We ran r²SCAN+rVV10 on Cu_5 cluster on the clean IrO2(110) surface (energetically best mounded or standing shape) (remark: may include a change of the surface itself; the thin slab distorts) and found that its d_min(Cu-Cu) in the cluster is 2.34 Å, its shortest distance to a surface O atom is 1.91 Å, its net atomic charge summed over the cluster, Bader method is 1.75 e, its total Hirshfeld spin moment of the cluster is 0.0 Bohr magnetons and its energy to detach the cluster from the support with its shape held frozen (positive if bound) is 10.74 eV.

When the 180° (100) wall between ferroelectric domains of Pca21 orthorhombic HfO2 (tetragonal mode keeps its sign, polar-layer registry shifted by half a unit cell, lattice strain of 0% in a and -1.5% in b, normal to the polar direction) is calculated with DFT-r2SCAN (remark: not checked against measurements; the functionals may have ended in unlike forms of the wall), the domain wall energy is 458.2 mJ/m².

We ran RPBE//r²SCAN+rVV10 on the reaction Br* + H* → HBr(g) (recombinative desorption) at the two atoms of the upper terrace's last dimer (Si-Br and Si-H) on otherwise clean Si(001)-(2×1) with rebonded SB step edges (surface supercell of 4.73 nm²) (remark: r2SCAN+rVV10 missed its lab check on barriers; a lower path may exist; no saddle was found; other bonds change too; the steps were kept buckled, though a level form with spins is lower in some methods) and found that its activation energy is 2.34 eV.

We ran DD-PBE0 on HSE06 geometries on a Ga–O defect pair (GaAl–ON) in wurtzite AlN [P6_3mc, no. 186] (charge 0, spin 1/2, about Cs symmetry, nucleus: Al with 4 N at 1.89 to 1.90 Å, 5.34 Å from the atom with the most spin, mean of 2 alike) (remark: this charge is never the stable one; the isotropic part lacks core polarization) and found that its isotropic ²⁷Al HFCC is 7.37 MHz and its ²⁷Al dipolar hyperfine coupling b (A∥ = a_iso + 2b) is 0.40 MHz.

When AlH(CH3)2* scission to Al(CH3)2* + H* on Al-terminated RuAl (100) precovered by 2.5 C5H4Et (EtCp) nm⁻² (A = 1.61 nm²) is calculated with harmonic transition-state theory on RPBE//rev-vdW-DF2 (remark: the layer rearranges into a higher form than its reference, and a lower one may exist; the search may have missed a lower arrangement of the layer), the log10 of the probability of reaction per impinging gas molecule at 300 °C, provided the layer does not block it is -22.2.

We ran HSE06-D3(BJ)//r²SCAN+rVV10 on the reaction O-Al(NMe2)2* + H2O → O-Al(NMe2)(OH)* + HNMe2 (co-reactant's ligand exchange; following O-H* + Al(NMe2)3 → O-Al(NMe2)2* + HNMe2; the grafted Al is bonded to one O and one OH of the surface) on SiO2(101) (α-cristobalite, 4.9 single silanols/nm²) (simulation cell of area 1.63 nm²) (remark: not checked against measurements; includes a rearrangement of the surface) and found that its reactant Ead (negative for exothermic adsorption) is -0.80 eV.

We ran r²SCAN+rVV10 on the band of the antisymmetric deformation of CH3 bonded to C (4 modes per cell) at the reacting site after the step Ru(dmbd)(CO)3 → Ru(dmbd)(CO)2* + CO (dmbd = 2,3-dimethylbutadiene) on (0001) surface of β-Si3N4 bearing 6.0 NH2 and 6.0 NH per square nanometer (simulation cell of 1.5 nm²) (remark: such values missed their lab check in r2SCAN+rVV10; the product may have lower forms) and found that its intensity-weighted harmonic frequency ΣI_iω_i/ΣI_i is 1471 cm-1 and its harmonic frequency ω of the deuterated analog (D for H) is 1059 cm-1.

When free-standing wz-AlN(0001) (bulk space group P6_3mc, thickness of 7 cation layers) (2×2 surface cell, positive face with 3 OH⁻ added, negative face with 3 H⁺ added, 1 Ga replacing Al per 33 Å² cell, located in the positive face's outermost cation layer) is calculated with r²SCAN+rVV10 (remark: not checked against measurements), the mean CN_eff(Ga) is 3.9, the average Ga bond length is 1.942 Å, the average net Bader charge per Ga atom is 1.62 e and the change in bond vectors far from the dopant atoms (mean) is 0.00 Å.

When the loss of one O atom from adsorbed CCO to the Mo(321) surface, leaving C2* and O*, at an oxygen precoverage of 18.9 atoms per nm² (A = 1.11 nm²) is calculated with optB88-vdW//rev-vdW-DF2 (remark: the same calculation in rev-vdW-DF2 missed its lab check on clean surfaces' barriers; the surface itself rearranges; the layer rearranges into a higher form than its reference, and a lower one may exist; an adsorbed state may be short-lived; the layer has a lower arrangement that the search missed; the barrier may be too high, as the path starts above the reactants' lowest state; counts from the reactant's rearranged layer; the top may be too high, as its layer is in a higher form than the reactant's; may include a further rebuilding of the surface), the reverse reaction barrier with respect to separately adsorbed products is 2.67 eV.

When randomly distributed W_Ni substitutional defects in cubic NiSi2 [Fm-3m, no. 225] (5.8 defects per 100 lattice sites, i.e. 17% of the Ni sublattice) is calculated with DFT-PBEsol, the typical spacing from one tungsten atom to the closest other tungsten atom is 3.39 Å, the typical nearest-neighbor distance from W to Ni is 3.88 Å, the typical nearest-neighbor distance from W to Si is 2.44 Å, the typical spacing from one nickel atom to the closest other nickel atom is 3.67 Å, the typical nearest-neighbor distance from Ni to Si is 2.29 Å and the typical spacing from one silicon atom to the closest other silicon atom is 2.59 Å.

When the etch step PF3(g) → F (on 3 Sr and 1 Ti) + PF2 (on 1 O and 2 Sr), with the surface's Ti-O, Sr-O and Sr-O parted (PF3 breaking its P-F bond) on SrO termination of the clean tetragonal SrTiO3(001) surface (cell area 1.21 nm²) is calculated with ωB97M-V//r²SCAN+rVV10 (remark: not checked against measurements), the energy change from the separated reactants to the product is -3.09 eV.

When a Ga atom (with a share of the trapped electrons; neighbours O at 1.90, 1.93, 2.16 and 2.19 Å; nearest metal Zn at 2.78 Å; 1.78 Å from the defect) at an O vacancy with one H 2.4 Å away (charge -1; as H on metal; the missing O was bonded to 1 Ga and 3 Zn; the metals nearest to the vacant site are Zn at 1.6 Å, Ga at 1.8 Å, Zn at 2.0 Å, Zn at 2.5 Å and Zn at 3.5 Å) in amorphous gallium zinc oxide with an atomic Ga:Zn ratio of 1:2 is calculated with LAK ΔSCF on r²SCAN geometries (remark: not checked against measurements; a learned potential made the glass; metals trap two of the electrons, and in HSE06 such forms are almost never as stable as charge +1; without the cell's charged background, about 0.2 eV higher per unit of positive charge), the Ga 2p binding energy relative to the average for gallium in the defect-free film is -0.18 eV.

We ran HSE06 on r²SCAN geometries on an O atom (bonded to 1 In and 2 Ga; 3.56 Å from the defect) (the higher in coupling of 2 such) at an O vacancy holding one H (charge +1; as H on metal; the missing O was bonded to 3 Ga; nearest metals Ga at 1.8 Å, Ga at 1.9 Å, Ga at 2.2 Å, Ga at 3.6 Å and Ga at 3.8 Å) in amorphous indium gallium oxide with an atomic In:Ga ratio of 1:5 (remark: such values missed their lab check; a learned potential made the glass) and found that its ¹⁷O QCC (C_Q) is 5.79 MHz.

When the aqueous cleavage of the Si-O bond of Si(NH2)2(OH)-OSiH3 (a cluster model of silicon oxynitride) by HF with H3PO4 (3 further explicit waters, etchant at 1 mol/L, its parts already together, an alternative to the lowest path found, associative path) is calculated with LC-ωPBE-D3(BJ)/SMD//B3LYP-D4 (remark: this method missed its lab check), the activation free energy at 25 °C (largest rise from the reactants or any earlier minimum) is 70.6 kJ/mol.

We ran harmonic transition-state theory on RPBE//rev-vdW-DF2 on the reaction Mo(N(CH3)2)4* + H* → Mo(N(CH3)2)3* + HN(CH3)2* on Si-terminated Mo5Si3(110) (remark: a lower path, on which other bonds change too, may exist; a much lower path may exist) and found that its log10 k_fwd (s⁻¹ per site, unit coverages) at 200 °C is -20.5, its log10 k_fwd (s⁻¹ per site, unit coverages) at 300 °C is -15.1, its log10 k_fwd (s⁻¹ per site, unit coverages) at 400 °C is -11.3 and its base-10 logarithm of the per-site reverse rate constant in s⁻¹ at 300 °C and unit coverages is -16.1.

When the metal atom (of those within 4 Å) whose 1s level changes most at interstitial H (charge +1) in amorphous InGaZnO4 (cooled at 3 K/ps) is calculated with r²SCAN ΔSCF (remark: not checked against measurements; a learned potential made the glass; without the cell's charged background, about 0.2 eV higher per unit of positive charge; some sites include a lasting rearrangement of the glass), the mean In 3d core-level binding-energy shift over the 9 sites bonded to 5 O (relative to the In mean in the defect-free film) is 0.30 eV and the mean In 3d core-level binding-energy shift over the 9 sites bonded to 6 O (relative to the In mean in the defect-free film) is 0.10 eV.

We ran DD-PBE0 on HSE06 geometries on a S–vacancy defect pair (SP–VIn) in zinc blende InP [F-43m, no. 216] (charge 0, spin 1, about Cs symmetry, nucleus: In with 4 P at 2.54 to 2.57 Å, 2.56 Å from the atom with the most spin, mean of 2 alike) (remark: the ground state is unsure; the isotropic part lacks core polarization) and found that its A_iso(¹¹⁵In) is -48.2 MHz and its axial hyperfine parameter b for indium-115 (with A∥ = a + 2b) is -1.04 MHz.

We ran r²SCAN on HSE06 geometries on Sc on Si's site next to Si on C's site in 4H-SiC [P63mc] (4H polytype, charge 0, spin 1/2, on the quasi-cubic site of C and the quasi-cubic site of Si, about C3v symmetry, nucleus: C with 3 Si at 1.82 to 1.86 Å and 1 Sc at 2.07 Å, 3.22 Å from the atom with the most spin, mean of 3 alike) and found that its Voronoi spin population of the atom is 0.029 electrons.

We ran harmonic transition-state theory on rev-vdW-DF2 on the reaction Rh(EtCp)(cod)* → Rh(cyclo[CCH2CH2CHCHCH2CH2CH])(EtCp)* + H* on Rh(100) (cod: 1,5-cyclooctadiene) (remark: this method missed its lab check on barriers; an adsorbate's ring lies on the surface, and has nearly left its metal; the path may rise further; only an estimate, as no saddle converged; further bonds break past the saddle) and found that its base-10 logarithm of the per-site reverse rate constant in s⁻¹ at 300 °C and unit coverages is -8.6.

We ran ωB97M-V//ωB97X-D3(BJ) on gaseous CoH(iPr-amd)⁺ (quintet, cation of: (N,N'-diisopropylacetamidinato)hydridocobalt) (remark: the singlet is spin-contaminated, so the true gap may differ much; a ground state's spin is unsure) and found that its spin-splitting energy E_singlet − E_quintet (no ZPE) is 0.51 eV.

When C hopping between interstitial positions in orthorhombic TiSi2 [Cmcm, no. 63] is calculated with RPBE on rescaled r²SCAN geometries (remark: not checked against measurements), the migration barrier for 3D diffusion without ZPE correction is 1.80 eV and the 3D diffusion barrier with r2SCAN zero-point correction is 1.76 eV.

When a bilayer of GaSe-type GaInS2 (S-Ga-In-S from the bottom) in AbbA BaaB stacking (site letters run upward through the stack, cations lowercase and anions uppercase) is calculated with rev-vdW-DF2 with spin-orbit coupling (remark: not checked against measurements), the E_VBM − E_vac (top-side vacuum, k at 0.21 of Γ→K) is -6.553 eV, the wavefunction weight on layer 1 from the bottom at the valence band edge Ev is 28 %, the wavefunction weight on layer 2 from the bottom at the valence band edge Ev is 72 %, the conduction band minimum at Γ relative to the top vacuum level is -5.216 eV, the fraction of the CBM state localized on layer 1 from the bottom is 76 % and the fraction of the CBM state localized on layer 2 from the bottom is 24 %.

When zinc blende GaN co-doped with 25% Mg and 8.33% Mo on the cation sites (fully relaxed, single Ga32Mg12Mo4N48 SQS) is calculated with DFT-r2SCAN (remark: not checked against measurements), the cell length a is 4.574 Å.

We ran BEEF-vdW + harmonic transition-state theory on rescaled rev-vdW-DF2 geometries and vibrations on the inward F diffusion step at the NiSi(111) surface terminated by Ni and Si (cell axes with b < a < c, weakest-bound atom of 5.2 F/nm² adsorbed (4 per cell), the other adatoms kept on the surface, from the most stable site within the top 2.15 Å to the most stable site 2.15–4.3 Å below the surface) (remark: not checked against measurements; metastable, as a structure with another adatom moved lies lower) and found that its log10 of the rate coefficient in 1/s at 200 °C is 7.6, its log10 of the rate coefficient in 1/s at 300 °C is 8.5 and its log10 of the rate coefficient in 1/s at 400 °C is 9.1.